First-principles data

crystal & space group & theory & remark & excess enthalpy over a mechanical mixture of Pcca BiGaO3 and Pcca BiAlO3 [meV per atom] \\
\hline
Bi2AlGaO6 & Pcc2 & HSE06 & doubtful: it includes the strain energy of another functional's geometry & 2.082 \\